{"formula": "HF-induced Ga–O cleavage of Ga(OH)2(H2O)–OZn(OH)(H2O)2 in the aqueous phase (cluster representing an oxide of In, Ga, Zn or Sn, such as IGZO or ITO)", "case": "3 additional explicit waters, etchant concentration 1 mol/L, via initial coordination of the entering group to the metal", "xc": "B3LYP-D4/C-PCM", "remark": "this method missed its lab check; the metal has fewer neighbors than in many solids, so may react far more easily than its film; the metal may hold too few waters; ωB97M-V's barriers on metals are below measured ones; forms with a further bridge, which can be much lower, were left out", "Gibbs energy change at 25 °C on going from the structure at the foot of the ωB97M-V barrier to the one at its top [kJ mol⁻¹]": 42.1}
{"formula": "the aqueous cleavage of the Zn-O bond of Zn(OH)(H2O)2-OZn(OH)(H2O)2 (a cluster model of an oxide of In, Ga, Zn or Sn, such as IGZO or ITO) by H3PO4", "case": "3 further explicit waters, etchant at 1 mol/L, a path on which the metal first binds the new group", "xc": "B3LYP-D4/C-PCM", "remark": "this method missed its lab check; the metal has fewer neighbors than in many solids, so may react far more easily than its film; the metal may hold too few waters; ωB97M-V's barriers on metals are below measured ones; forms with a further bridge, which can be much lower, were left out", "Gibbs energy change at 25 °C on going from the structure at the foot of the ωB97M-V barrier to the one at its top [kJ mol⁻¹]": 28.8}